Q: What does r2SCAN+rVV10 give for the point defect Hf_Cd in cubic CdTe?
A: The distance from the Hf atom to its nearest neighbour, Te (charge +1) is 2.77 Å and the displacement of the Hf atom from the lattice site (charge +1) is 0.06 Å.